DFT results

hexagonal CoTiSi [P6̄2m, No. 189], Au on the Si site (Au(Si)) (next to 6 Co and 3 Ti), with 16.7% gold by HSE06 hybrid DFT (remark: doubtful: the average over energy may be far from the value at the Fermi level itself, and can even change the other way) => density of states within about 0.4 eV of the Fermi level 0.387 states/eV per atom
cubic AlN [Fm3̄m, No. 225], Pd on the Al site (Pd(Al)), 1 in every 27 substituted by r2SCAN meta-GGA => lattice constant a 4.056 Å, mean distance from the doped site to its 6 nearest neighbours 2.115 Å, change in volume per atom 1.358 %
triclinic VSb₂Se₄ [P1̄, No. 2], Ti on the vanadium site (Ti(V)) (site 1 of 2), 1 in every 4 substituted by HSE06 hybrid DFT (remark: doubtful: it includes the strain energy of another functional's geometry) => substitution energy 0.3 eV
monoclinic V₂CaO₆ [C2/m, No. 12], Ga on the vanadium site (Ga(V)), 1 in every 6 substituted by r2SCAN meta-GGA => net spin moment of the cell 2 μB, largest spin moment on one atom 0.962 μB
TaZrC₂, slab model of the (010) surface, thickness ≈ 9 Å, Mo substituted for the outermost Ta by r2SCAN meta-GGA => density of states within about 0.2 eV of the Fermi level 0.331 states/eV per atom
BaZrF6 [Cmme], (110) surface, 12.6 Å film by HSE06 hybrid DFT => electron affinity 1.3 eV
NbCuTe2 [P21/m] by SCAN+rVV10 => density of states within about 0.2 eV of the Fermi level 0.311 states/eV per atom
cubic RhIrMnHf (110) surface [F4̄3m, No. 216], 4.4 Å thick layer by HSE06 hybrid DFT => density of states within about 0.2 eV of the Fermi level 0.336 states/eV per atom, spin polarisation near the Fermi level 12.78 %, largest spin moment on one atom 4.354 μB
ferropseudobrookite (Ti₂FeO₅) by HSE06 hybrid DFT => net moment 0.5 μB per atom
tetragonal SnO, Te on the Sn site (Te(Sn)), 1 in every 16 substituted by r2SCAN meta-GGA => density of states within about 0.4 eV of the Fermi level 0.056 states/eV per atom
hexagonal Mg₂PtLa₆ [P6̄2m, No. 189] by GGA-PBEsol => energy of formation -0.3 eV per atom
tetragonal NiIr₉W₂ [P4/mmm, No. 123], neutral vacant W site (Va(W)), 48-atom supercell, referenced to the pure elements by r²SCAN+rVV10 => defect formation energy 3.4 eV
CsNaPH [P3m1] by SCAN => calculated band gap 1.4 eV
rhombohedral ZrP [R3m, No. 160], neutral interstitial Zr (Zrᵢ), 28-atom supercell by r2SCAN meta-GGA => density of states within about 0.4 eV of the Fermi level 0.341 states/eV per atom
tetragonal B₄CO₄ (110) surface [I4̄, No. 82], 12.1 Å thick layer by DFT-LDA => ionization potential 7.2 eV
AgBiF4 [I41md] by PBE0 => calculated widest gap near the Fermi level 5.500 eV, calculated gap between filled and empty levels 5.500 eV
orthorhombic Sc₃Se [Pnma, No. 62], neutral interstitial Sc (Scᵢ), 32-atom supercell by r²SCAN+D3(BJ) => density of states within about 0.4 eV of the Fermi level 0.892 states/eV per atom
rhombohedral Mn₂LiNaCl₆ [R3, No. 146] by SevenNet-0 (machine-learned potential) => bulk modulus 21 GPa
L12 GaFe₃ (311) surface, 6.5 Å thick layer by r2SCAN meta-GGA => mean distance to the nearest neighbour 2.477 Å, distance between the film's outermost nuclei 5.558 Å, shortest distance between two atoms 2.445 Å
monoclinic Fe₂Cs₆O₅ [Cm, No. 8], K on the Cs site (K(Cs)) (18-fold site), 1 in every 12 substituted by GW (G0W0@r²SCAN) => calculated widest gap near the Fermi level 2.398 eV, calculated gap between filled and empty levels 2.398 eV
tetragonal Cu₄Ni₄Pd [I4/mmm, No. 139] by HSE06 hybrid DFT => net moment 0.3 μB per atom
marcasite-type NiSe₂ (001) surface [Pnnm, No. 58], 9.1 Å thick layer by PET-OMat-S (machine-learned potential) => surface energy 0.4 J/m²
Au3In4Bi3 [P3m1] by PET-MAD-S 1.6 (machine-learned potential) => lowest optical phonon at the zone centre (negative if imaginary) 12.18 cm⁻¹
tetragonal Cu₄U₂As₅ (101) surface [I4/mmm, No. 139], 7.8 Å thick layer by GGA-PBEsol => density of states within about 0.2 eV of the Fermi level 1.192 states/eV per atom, spin polarisation near the Fermi level 86.06 %, largest spin moment on one atom 1.707 μB
Heusler AlRu₂Nb, Ge on the Al site (Ge(Al)), 1 in every 8 substituted by HSE12s => density of states within about 0.4 eV of the Fermi level 0.167 states/eV per atom
tetragonal AgAu₂Nb [P4/mmm, No. 123] by GGA-PBEsol => elastic Debye temperature 242.5 K
CaPt3P [I4mm], (100) surface, 4.0 Å film by PET-OMat-S (machine-learned potential) => surface energy 1.0 J/m²
Mg3Se2Te [Cc], (010) surface, 13.0 Å film by r2SCAN meta-GGA => electron affinity 3.2 eV
Cs2Rh2NiS4 [Fmmm], (110) surface, 7.6 Å film by HSE03 => largest spin moment on one atom 0.573 μB
trigonal Ga₂Ir₂LaSr [P3̄m1, No. 164] by GGA-PBEsol => bulk modulus 84 GPa
ScW2Al4 [I4/mmm], Sn substituting for Al, 1 in 16 by AM05 => density of states within about 0.4 eV of the Fermi level 0.478 states/eV per atom
monoclinic Bi₃SbSe₃Te₃ [Cm, No. 8], neutral Sb-on-Bi antisite defect (Sb(Bi)) (site 1 of 3), 30-atom supercell, referenced to the pure elements by rVV10 => defect formation energy 0.3 eV